- monoclinic P21/c ZrO2 co-doped with Sr (6.25%) and Ta (12.5%) on the cation sublattice, stress-free, one quasi-random Zr26Ta4Sr2O64 cell: HSE06 on r²SCAN+rVV10 geometries (remark: not checked against measurements) highest filled level relative to the polar Pca21 phase's (aligned at the anions) -0.03 eV, lowest empty level relative to the polar Pca21 phase's (aligned at the anions) -0.12 eV
- antipolar orthorhombic (Pbca) HfO2 with Sr on 6.25% of the cation sites and compensating vacancies on 3.12% of the O sites, the dopants filling adjacent cation planes in turn normal to the polar phase's c axis, stress-free, Hf30Sr2O62 cell: HSE06 on r²SCAN+rVV10 geometries (remark: not checked against measurements) highest filled level relative to the polar Pca21 phase's (aligned at the anions) -0.05 eV, lowest empty level relative to the polar Pca21 phase's (aligned at the anions) 0.01 eV
- monoclinic P21/c ZrO2 co-doped with Ca (3.12%) and Nb (6.25%) on the cation sublattice, stress-free, one quasi-random Zr29Nb2CaO64 cell: HSE06 on r²SCAN+rVV10 geometries (remark: not checked against measurements) highest filled level relative to the polar Pca21 phase's (aligned at the anions) -0.03 eV, lowest empty level relative to the polar Pca21 phase's (aligned at the anions) -0.05 eV
- (La, H)-codoped Hf0.5Zr0.5O2 in the antipolar Pbca structure (3.12% cation and 1.56% anion substitution, respectively), stress-free, one quasi-random Zr16Hf15LaO63H cell: HSE06 on r²SCAN+rVV10 geometries (remark: not checked against measurements) highest filled level relative to the polar Pca21 phase's (aligned at the anions) -0.05 eV, lowest empty level relative to the polar Pca21 phase's (aligned at the anions) -0.18 eV
- non-polar orthorhombic (Pbcn) HfO2 with Gd on 12.5% of the cation sites and F on 6.25% of the anion sites, stress-free, one quasi-random Hf28Gd4O60F4 cell: HSE06 on r²SCAN+rVV10 geometries (remark: not checked against measurements; 4f levels left out) highest filled level relative to the polar Pca21 phase's (aligned at the anions) -0.21 eV, lowest empty level relative to the polar Pca21 phase's (aligned at the anions) 0.25 eV
- monoclinic P21/c ZrO2 co-doped with Ca (6.25%) and Mo (6.25%) on the cation sublattice, stress-free, one quasi-random Zr28Ca2Mo2O64 cell: HSE06 on r²SCAN+rVV10 geometries (remark: not checked against measurements) highest filled level relative to the polar Pca21 phase's (aligned at the anions) -0.03 eV, lowest empty level relative to the polar Pca21 phase's (aligned at the anions) -0.12 eV
- ZrO2 in the antipolar Pbca structure, dual-substituted on the cation sublattice with 6.25% Al and 3.12% W, stress-free, one quasi-random Zr29Al2WO64 cell: HSE06 on r²SCAN+rVV10 geometries (remark: not checked against measurements) highest filled level relative to the polar Pca21 phase's (aligned at the anions) -0.07 eV, lowest empty level relative to the polar Pca21 phase's (aligned at the anions) -0.08 eV